Calculated properties

monoclinic Hf₀.₅Zr₀.₅O₂ (P21/c) alloyed with Sn at 6.25% of the metal sites, on a (111) polar-phase template at -2% epitaxial strain, in its own energetically favored orientation, one Hf₁₅Zr₁₅Sn₂O₆₄ quasirandom configuration
functional: r²SCAN
remark: not checked against measurements; the monoclinic phase is strongly distorted
total energy relative to the ferroelectric orthorhombic (Pca2_1) film: -18.5 meV per formula unit

amorphous In-Ga oxide (In:Ga = 1:5), Ga atom (bonded to 4 O; 3.37 Å from the defect) at an O vacancy (charge +2; the missing O was bonded to 3 Ga; nearest metals Ga at 2.2 Å, Ga at 2.3 Å, Ga at 2.3 Å, Ga at 3.4 Å and In at 3.4 Å)
functional: r²SCAN
remark: not checked against measurements; a learned potential made the glass; without the cell's charged background, about 0.2 eV higher per unit of positive charge; with the core hole its sign may differ
Ga 1s binding energy shift in the initial-state approximation, relative to the Ga mean in the pristine film: 0.26 eV
ΔEB(Ga 1s, initial state) with respect to the same site in the defect-free cell: 0.26 eV

rutile GeO₂, substitutional silver on the germanium site, spin state with total moment 0 μB for defect charge +1 and 1 μB for defect charge 0, metastable form of the defect at charge +1
functional: r²SCAN
remark: from an extrapolated curve; such barriers missed their lab check, and real ones can be far lower
classical electron capture barrier at charge +1 from the configuration coordinate diagram: 0.65 eV

Si at the Σ9 (221)[1-10] symmetric tilt grain boundary in bcc W, most stable site, one solute atom per 0.90 nm²
functional: r²SCAN
minimum Si-W distance from the solute: 2.44 Å
Si solute charge from Bader analysis: -0.60 e
Si solute Voronoi volume: 14.1 Å^3